Within GGA-PBEsol, CsKPdF6 (space group F-43m) is found to have a shear modulus (Hill average) of 6.76 GPa, a Young's modulus (Hill average) of 17.94 GPa, a highest zone-centre vibration of the computed cell of 587.1 cm⁻¹, an energy of mixing from Cs2PdF6 and K2PdF6 in the Fm-3m structure of 13.13 meV/atom, a Poisson's ratio (Hill average) of 0.327 and a longitudinal speed of sound in a polycrystal of 2.567 km/s. LaYSc2O6 (space group R3) was studied in SevenNet-0 (machine-learned potential), where its shear modulus (Hill average) equals 54.69 GPa, its Young's modulus (Hill average) equals 141.7 GPa, its elastic constant C11 equals 243.0 GPa, its elastic constant C12 equals 110.2 GPa, its elastic constant C13 equals 55.29 GPa and its elastic constant C33 equals 157.1 GPa. Within PET-OMat-S (machine-learned potential), MnNiS2 (space group R-3m, #166) is found to have a shear modulus (Hill average) of 40.22 GPa, a Young's modulus (Hill average) of 103.9 GPa, an elastic constant C11 of 135.6 GPa, an elastic constant C12 of 41.79 GPa, an elastic constant C13 of 64.21 GPa and an elastic constant C33 of 139.6 GPa. Within GGA-PBE, ordered In0.5Ga0.5Sb0.25P0.75 (space group Cmm2, #35) is found to have a shear modulus (Hill average) of 32.65 GPa, a Young's modulus (Hill average) of 82.29 GPa, a highest zone-centre vibration of the computed cell of 307.6 cm⁻¹, an energy of mixing from In4SbP3 and Ga4SbP3 in the P-43m structure of 20.99 meV/atom, a Poisson's ratio (Hill average) of 0.260 and a Vickers hardness (empirical estimate) of 4.930 GPa. Within GGA-PBEsol, ordered In0.5Ga0.5P0.25As0.5Sb0.25 (space group Pmm2, #25) (remark: doubtful) is found to have a shear modulus (Hill average) of 31.13 GPa, a Young's modulus (Hill average) of 79.45 GPa, a Poisson's ratio (Hill average) of 0.276, a Vickers hardness (empirical estimate) of 4.701 GPa, a longitudinal speed of sound in a polycrystal of 4.340 km/s and a transverse speed of sound in a polycrystal of 2.414 km/s. Within EAM (force field), Fe3CoPdNi (space group Amm2, #38) is found to have a shear modulus (Hill average) of 44.89 GPa, a Young's modulus (Hill average) of 122.1 GPa, a Poisson's ratio (Hill average) of 0.360, a longitudinal speed of sound in a polycrystal of 4.795 km/s, a transverse speed of sound in a polycrystal of 2.241 km/s and an elastic Debye temperature of 327.0 K. Ti2NbVO8 (space group P1, #1) was studied in PET-OMat-S (machine-learned potential), where its shear modulus (Hill average) equals 82.17 GPa, its Young's modulus (Hill average) equals 210.4 GPa, its highest zone-centre vibration of the computed cell equals 779.8 cm⁻¹, its energy of mixing from TiVO4 and TiNbO4 in the Pc structure equals -77.87 meV/atom, its Poisson's ratio (Hill average) equals 0.280 and its longitudinal speed of sound in a polycrystal equals 7.725 km/s. Within PET-MAD-S 1.6 (machine-learned potential), TaWCN (space group Cm) is found to have a shear modulus (Hill average) of 189.5 GPa, a Young's modulus (Hill average) of 465.1 GPa, a highest zone-centre vibration of the computed cell of 620.4 cm⁻¹, an energy of mixing from TaWN2 and TaWC2 in the Pmm2 structure of -113.1 meV/atom, a Poisson's ratio (Hill average) of 0.227 and a longitudinal speed of sound in a polycrystal of 5.952 km/s. HfSnGe2O8 (space group C222) was studied in MACE-MPA-0 (machine-learned potential), where its shear modulus (Hill average) equals 61.09 GPa, its Young's modulus (Hill average) equals 161.9 GPa, its highest zone-centre vibration of the computed cell equals 786.3 cm⁻¹, its energy of mixing from SnGeO4 and HfGeO4 in the I-4m2 structure equals 7.858 meV/atom, its Poisson's ratio (Hill average) equals 0.325 and its longitudinal speed of sound in a polycrystal equals 6.143 km/s. Within GGA-PBE, Ti2PBr (space group P-6m2, #187) is found to have a shear modulus (Hill average) of 60.62 GPa, a Young's modulus (Hill average) of 148.8 GPa, an elastic constant C11 of 153.7 GPa, an elastic constant C12 of 62.31 GPa, an elastic constant C13 of 51.93 GPa and an elastic constant C33 of 178.6 GPa. Ge3Sn2SiN8 (space group C2) was studied in GGA-PBEsol, where its shear modulus (Hill average) equals 75.49 GPa, its Young's modulus (Hill average) equals 195.3 GPa, its highest zone-centre vibration of the computed cell equals 842.1 cm⁻¹ and its energy of mixing from Ge3Si3N8 and Ge3Sn3N8 in the C2 structure equals 1.448 meV/atom. Within MACE-MPA-0 (machine-learned potential), Ga4Al4N4AsP3 (space group R3m) is found to have a shear modulus (Hill average) of 39.76 GPa, a Young's modulus (Hill average) of 103.9 GPa, an elastic constant C11 of 139.5 GPa, an elastic constant C12 of 62.42 GPa, an elastic constant C13 of 52.99 GPa and an elastic constant C33 of 194.7 GPa. ordered YTa0.5Nb0.5O4 (space group P1, #1) was studied in SevenNet-0 (machine-learned potential), where its shear modulus (Hill average) equals 67.44 GPa, its Young's modulus (Hill average) equals 176.1 GPa, its highest zone-centre vibration of the computed cell equals 747.2 cm⁻¹ and its energy of mixing from YNbO4 and YTaO4 in the P21 structure equals 0.613 meV/atom. Within SevenNet-l3i5 (machine-learned potential), La2Zr2O7 (space group Fd-3m) is found to have a shear modulus (Hill average) of 79.52 GPa, a Young's modulus (Hill average) of 204.1 GPa, an elastic constant C11 of 261.8 GPa, an elastic constant C12 of 104.3 GPa and an elastic constant C44 of 80.02 GPa. Measurements on it find a shear modulus of 94.2 GPa (pyrochlore, ceramic, 298 K, fully dense value, ultrasonic pulse-echo) and a Young's modulus of 238.8 GPa (pyrochlore, ceramic, 298 K, fully dense value, ultrasonic pulse-echo). Fe2W2Ni (space group Cmmm, #65) was studied in PET-OMat-S (machine-learned potential), where its shear modulus (Hill average) equals 88.45 GPa, its Young's modulus (Hill average) equals 235.2 GPa, its highest zone-centre vibration of the computed cell equals 255.2 cm⁻¹, its Poisson's ratio (Hill average) equals 0.330, its longitudinal speed of sound in a polycrystal equals 4.984 km/s and its transverse speed of sound in a polycrystal equals 2.513 km/s. Within GFN1-xTB (tight binding), In6P4SbAs (space group Cm, #8) is found to have a shear modulus (Hill average) of 18.91 GPa, a Young's modulus (Hill average) of 51.47 GPa, a highest zone-centre vibration of the computed cell of 339.0 cm⁻¹, a Poisson's ratio (Hill average) of 0.361, a Vickers hardness (empirical estimate) of 2.856 GPa and a longitudinal speed of sound in a polycrystal of 4.159 km/s.